* Li2MnF5 in C2/c, neutral F-site vacancy (next to 2 Li and 1 Mn), 32-atom cell: PBEsol computed energy of the lowest unoccupied state relative to the highest occupied state 0.067 eV
* Sc3Ru2Co in P4/mmm, (101) slab, 11.9 Å film: PBEsol E_surf 2.3 J/m^2